Simulation summary

Within transition-state theory on optB88-vdW//r2SCAN+rVV10 (no better than guessing on published processes), the initial uptake of tricarbonyl(trimethylenemethane)ruthenium after the inhibitor butanal (100 Pa; a layer with a one-molecule gap in each cell wherever it stays) on pristine Ru(0001) compared to a-TiO₂ with a surface OH density of 4.1 per nm² (precursor pressure of 10 Pa) (remark: r2SCAN+rVV10 missed its lab check on sticking probabilities; first steps on ideal surfaces, not a film's selectivity; one patch of a glass that a learned potential made; this approach missed its lab check on selectivity; uptake on Ru(0001) is rough; uptake on TiO2 is rough) is found to have a decadic logarithm of the uptake rate ratio r(Ru(0001))/r(TiO₂) at 150 °C of 2.8 and a decadic logarithm of the uptake rate ratio r(Ru(0001))/r(TiO₂) at 250 °C of 2.6.